First-principles data

| Crystal | Method | Valence band maximum below the vacuum level [eV] |
|---|---|---|
| rock-salt magnesium telluride(100) surface | r²SCAN+rVV10 | 5.17 |